Simulation summary

a-SiO₂ with 4.1 OH/nm², etch step (*O)SiF3 + HF(g) → *OH + SiF4(g) (HF breaking the last Si-O back bond; once the site has reacted with 2 HF), initial first coordination shell of one Si: F at 1.56, 1.57, 1.57 Å and O at 1.60 Å, in-plane cell area 1.45 nm² / r2SCAN+rVV10 (remark: one patch of a glass that a learned potential made; one site of one small amorphous model; the surface is metastable, as it has a lower form) / zero-point correction to the adsorption energy before reaction: 0.08 eV